First-principles data

Fe4MnSi3 (space group Amm2); r2SCAN; ρ: 6.49 g/cm³; formation energy ΔEcp relative to the most competing phases: 15 meV atom⁻¹; E_coh per atom: 4.76 eV per atom; D(EF): 0.60 per eV per atom
CoTeO4 (space group P21/c); r2SCAN; V/N: 11.1 A^3/atom
Ga2CoHf6 (space group P-62m); r2SCAN; V/N: 19.1 A^3/atom
Pb4Pd15Sc(112) slab (space group P4/mmm); r2SCAN; surface energy per unit area: 1.36 J/m²
AlCo2Er2 (space group Immm); r2SCAN; formation energy from the elements: -0.34 eV per atom
AlY5Se4 (space group I4/m); r2SCAN; ρ: 5.28 g/cm³; formation energy ΔEcp relative to the most competing phases: 3 meV atom⁻¹; E_coh per atom: 5.15 eV per atom; D(EF): 0.31 per eV per atom
Ni5Mn3 (space group Cmmm); r2SCAN; largest local moment: 3.59 μ_B; magnetisation μ0M: 0.75 T; abs(P(EF)): 52 %; FM stabilisation energy against the most favourable competing order: -23 meV per magnetic atom
CaLi2O2 (space group P-3m1); AFQMC on cohesion (with the RPA's size correction); AFQMC cohesive energy: 4.61 eV per atom; correlation share of E_coh: 34 %
Bi2Ag2La (space group Cmcm); r2SCAN+rVV10; incompressibility: 65 GPa
ZnMn2N (space group Cmcm); r2SCAN; largest local moment: 3.16 μ_B; magnetisation μ0M: 0.00 T; abs(P(EF)): 0.00 %; FM stabilisation energy against the most favourable competing order: -218 meV per magnetic atom
MgAl2Te4 (space group I-4), (101) surface; r2SCAN (remark: may be polar); surface energy per unit area: 0.41 J/m²
half-Heusler IrTiSb (space group F-43m); r2SCAN; formation energy from the elements: -0.94 eV per atom